hexagonal vanadium disilicide (space group P6222, No. 180), N hopping between interstitial positions by PBEsol on rescaled r2SCAN geometries (remark: not checked against measurements; by separate channels that join only at a higher energy) -> activation energy for migration in the (001) plane neglecting zero-point energy 0.54 eV, energy barrier to diffusion parallel to the (001) plane with zero-point vibrational energy from r2SCAN 0.50 eV
hexagonal hafnium (space group P63/mmc, No. 194), B hopping between interstitial positions by PBEsol on rescaled r2SCAN geometries (remark: the same calculation in r2SCAN missed its lab check on diffusivities) -> activation energy for migration in the (001) plane neglecting zero-point energy 1.91 eV, energy barrier to diffusion parallel to the (001) plane with zero-point vibrational energy from r2SCAN 1.87 eV
tetragonal Nb4N3 (space group I4/mmm, No. 139), H hopping between interstitial positions by PBEsol on rescaled r2SCAN geometries (remark: not checked against measurements; a lower path may have been missed) -> activation energy for migration in the (001) plane neglecting zero-point energy 3.45 eV, energy barrier to diffusion parallel to the (001) plane with zero-point vibrational energy from r2SCAN 3.57 eV
trigonal diniobium nitride (space group P-31m, No. 162), Cl hopping between interstitial positions, at rest Cl takes a site of N and pushes that atom out by r2SCAN+rVV10 on rescaled r2SCAN geometries (remark: not checked against measurements; the lowest interstitial has a host atom off its site, which may take a high barrier to reach; in the undisturbed crystal it would dissolve less, bind to vacancies more strongly and perhaps move faster; the small cell strains the saddle, raising its energy; reaching this path from the most stable site may cost more) -> activation energy for migration in the (001) plane neglecting zero-point energy 0.98 eV, energy barrier to diffusion parallel to the (001) plane with zero-point vibrational energy from r2SCAN 0.96 eV
tetragonal tungsten disilicide (space group I4/mmm, No. 139), C hopping between interstitial positions by r2SCAN+rVV10 on rescaled r2SCAN geometries (remark: not checked against measurements) -> activation energy for migration in the (001) plane neglecting zero-point energy 0.82 eV, energy barrier to diffusion parallel to the (001) plane with zero-point vibrational energy from r2SCAN 0.79 eV
hexagonal niobium diboride (space group P6/mmm, No. 191), H hopping between interstitial positions by PBEsol on rescaled r2SCAN geometries (remark: not checked against measurements; the real crystal is probably full of vacancies, unlike this ideal one) -> activation energy for migration in the (001) plane neglecting zero-point energy 0.41 eV, energy barrier to diffusion parallel to the (001) plane with zero-point vibrational energy from r2SCAN 0.39 eV
hexagonal titanium diboride (space group P6/mmm, No. 191), Cl hopping between interstitial positions by PBEsol on rescaled r2SCAN geometries (remark: not checked against measurements; one hop wasn't confirmed by a DFT saddle, so a barrier may be higher) -> activation energy for migration in the (001) plane neglecting zero-point energy 1.08 eV, energy barrier to diffusion parallel to the (001) plane with zero-point vibrational energy from r2SCAN 1.05 eV
trigonal ditantalum nitride (space group P-31m, No. 162), B hopping between interstitial positions, at rest B takes a site of N and pushes that atom out by RPBE on rescaled r2SCAN geometries (remark: not checked against measurements; the lowest interstitial has a host atom off its site, which may take a high barrier to reach; in the undisturbed crystal it would dissolve less, bind to vacancies more strongly and perhaps move faster; reaching this path from the most stable site may cost more) -> activation energy for migration in the (001) plane neglecting zero-point energy 2.86 eV, energy barrier to diffusion parallel to the (001) plane with zero-point vibrational energy from r2SCAN 2.81 eV